Calculated properties

- Mg4ZnS4Te [I-4]: OFR2 (remark: doubtful: it includes the strain energy of another functional's geometry) energy of mixing from Zn5S4Te and Mg5S4Te in the I-4 structure 17.78 meV/atom